DFT results

With GGA-PBEsol, we obtain for Ruddlesden-Popper Ba2SnO4 (-0.8% uniaxial strain along [001]) an average electron effective mass of 0.39 mₑ. With GGA-PBEsol, we obtain for tetragonal Al3P2Sb in I-4m2, tetragonal (-0.8% biaxial strain in the (001) plane) an average electron effective mass of 0.34 mₑ. Calculations on rhombohedral HfSiC2 in R3m, rhombohedral (+1.2% biaxial strain in the (0001) plane) with GGA-PBEsol (remark: doubtful) yield an average electron effective mass of 0.45 mₑ. With BLYP, we obtain for rhombohedral CaCN2 in R-3m, rhombohedral an average electron effective mass of 0.63 mₑ.